DFT results

Bi2Ti4O11 in C2/m, #12 by r2SCAN meta-GGA -> mass per unit volume 6.29 g/cm^3, energy relative to competing phases -2 meV per atom, cohesive energy Ec 5.96 eV atom⁻¹ [experiment: Bi2Ti4O11 (C2/c): density 6.1 g/cm³ (single crystal, pycnometric)]
Rb2Mg2Si2O7 in P-31m, #162 by r2SCAN meta-GGA -> mass per unit volume 4.16 g/cm^3, energy relative to competing phases 73 meV per atom, cohesive energy Ec 5.37 eV atom⁻¹
Pd2Al in Pnma by r2SCAN meta-GGA -> mass per unit volume 9.26 g/cm^3, energy relative to competing phases -28 meV per atom, cohesive energy Ec 4.76 eV atom⁻¹, electronic density of states at the Fermi level N(EF) 0.37 per eV per atom [experiment: density 9.339 g/cm³ (X-ray)]
Ir3Cu in Pm-3m by revTPSS -> mass per unit volume 19.66 g/cm^3, electronic density of states at the Fermi level N(EF) 1.37 per eV per atom